Calculations on alpha-Bi2O3 (P21/c) with HSE06 yield a theoretical least direct gap of 3.51 eV. When Bi2O3 (β, tetragonal, P-421c) is measured, the band gap is 2.58 eV.

With r²SCAN, we obtain for LaPdGa2 (Cmcm) a formation energy of -0.80 eV/atom.